HSEsol gives Co₃NiAl₂ (space group Cm, No. 8) (under biaxial strain of +0.8% in the (100) plane) a calculated energy gap of 0.00 eV.

r²SCAN predicts that Na₃TaF₈ (space group C2/c, No. 15) (under 8 GPa) has a calculated energy gap of 5.72 eV.